Relaxed structures from a DFT study of the recoil ejection of S from the surface of a monolayer of WS2

They can include metastable forms, forms that only their symmetry keeps from distorting, and reference structures, such as a clean host or a free molecule. Many lattices were held, and may come from another functional. Learned potentials proposed many of the starting structures, and made any amorphous part.

A slab (32 S and 16 W atoms), relaxed in PBEsol:
48
Lattice="12.6823 0 0 -6.3412 10.9832 0 0 0 17.1" pbc="T T F"
S 1.586 0.916 2.011
S 4.759 0.917 2.014
S 7.929 0.917 2.016
S 11.097 0.917 2.014
S 0.001 3.664 2.014
S 3.172 3.663 2.014
S 6.344 3.663 2.016
S 9.513 3.663 2.016
S -1.583 6.409 2.016
S 1.587 6.409 2.016
S 4.758 6.409 2.016
S 7.929 6.408 2.016
S -3.168 9.154 2.014
S 0.002 9.155 2.016
S 3.172 9.154 2.016
S 6.342 9.153 2.014
W 0.002 1.832 3.568
W 3.171 1.832 3.567
W 6.343 1.833 3.571
W 9.514 1.833 3.571
W -1.583 4.579 3.571
W 1.586 4.578 3.57
W 4.757 4.578 3.571
W 7.929 4.578 3.572
W -3.168 7.324 3.571
W 0.002 7.324 3.571
W 3.172 7.324 3.571
W 6.343 7.324 3.571
W -4.754 10.07 3.568
W -1.583 10.07 3.57
W 1.587 10.07 3.571
W 4.758 10.07 3.57
S 1.586 0.917 5.122
S 4.756 0.918 5.124
S 7.928 0.918 5.125
S 11.1 0.917 5.124
S 0.001 3.661 5.124
S 3.171 3.661 5.123
S 6.342 3.663 5.126
S 9.514 3.663 5.126
S -1.583 6.409 5.125
S 1.587 6.408 5.125
S 4.758 6.408 5.126
S 7.929 6.409 5.126
S -3.169 9.156 5.124
S 0.001 9.155 5.125
S 3.173 9.155 5.126
S 6.344 9.155 5.124

A slab (32 S and 16 W atoms), relaxed in RPBE:
48
Lattice="12.6823 0 0 -6.3412 10.9832 0 0 0 17.1" pbc="T T F"
S 1.586 0.917 1.988
S 4.759 0.917 1.99
S 7.928 0.917 1.992
S 11.097 0.917 1.99
S 0.001 3.663 1.99
S 3.172 3.664 1.99
S 6.343 3.663 1.992
S 9.513 3.663 1.992
S -1.583 6.409 1.992
S 1.587 6.409 1.992
S 4.757 6.408 1.992
S 7.928 6.408 1.992
S -3.168 9.154 1.99
S 0.002 9.155 1.992
S 3.172 9.154 1.992
S 6.342 9.153 1.991
W 0.001 1.832 3.568
W 3.172 1.832 3.568
W 6.343 1.833 3.57
W 9.514 1.833 3.571
W -1.584 4.578 3.571
W 1.587 4.578 3.57
W 4.757 4.578 3.57
W 7.928 4.578 3.571
W -3.169 7.324 3.571
W 0.002 7.324 3.571
W 3.172 7.324 3.571
W 6.343 7.324 3.571
W -4.754 10.07 3.568
W -1.583 10.07 3.57
W 1.587 10.07 3.571
W 4.758 10.07 3.57
S 1.587 0.917 5.146
S 4.756 0.918 5.148
S 7.928 0.918 5.15
S 11.1 0.917 5.148
S 0.002 3.662 5.148
S 3.171 3.661 5.148
S 6.343 3.663 5.15
S -1.583 6.409 5.15
S 1.587 6.408 5.15
S 4.758 6.408 5.15
S -3.169 9.156 5.148
S 0.002 9.155 5.15
S 3.173 9.155 5.15
S 6.344 9.155 5.148
S 9.514 3.663 5.15
S 7.929 6.409 5.15
